Computed values

CoCuSi2 [Pmc2_1, orthorhombic] by PET-OMat-S (machine-learned potential) (remark: doubtful: it relaxed to a cell whose proportions differ from the given one's by over 8%) -> cell volume per atom 12.6 Å³ per atom
InGa5As2PSb3 [Cm, monoclinic] by SevenNet-l3i5 (machine-learned potential) -> cell volume per atom 26.8 Å³ per atom